Computed values

Calculations on a neutral O vacancy (site 2 of 2) in BaSnO3 (P4/mmm) (under -3% of biaxial strain in the (001) plane, 30-atom cell, from the pure elements) with r2SCAN+D3(BJ) (remark: doubtful: it includes the strain energy of another functional's geometry) yield a formation energy of 5.04 eV.
Calculations on MoVS3Se (P3m1) with rVV10 yield a density of states within about 0.4 eV of the Fermi level of 0.248 states/eV per atom, a spin polarisation near the Fermi level of -33.69 % and a largest spin moment on one atom of 0.816 μB.